Formula; Symmetry; expt.; Functional; CBM effective mass [m₀]
cubic CdO2; Pa-3; -; r2SCAN; 2.50
WO3; Pm; WO3 (P21/c): electron mass = 0.9 m_e (298 K, approximate value); r2SCAN; 4.60